## H at an interstitial site in amorphous In-W oxide (In:W = 5:1 at. ratio), E<sub>F</sub> at the CBM, referenced to ½H<sub>2</sub>
HISS results
remark: a learned potential made the glass; the activation energy is too high, to judge by measurements on In-Ga-Zn oxides
sample-to-sample standard deviation of the sum of the lowest formation energy and the long-range migration barrier, charge state +1: 0.15 eV

## hydrogen interstitial defect in amorphous In-Ga-Zn oxide of metal composition In:Ga:Zn = 2:1:2, E<sub>F</sub> at the CBM, referenced to ½H<sub>2</sub>
r²SCAN results
remark: a learned potential made the glass; the activation energy is too high, to judge by measurements
sample-to-sample standard deviation of the sum of the lowest formation energy and the long-range migration barrier, charge state +1: 0.10 eV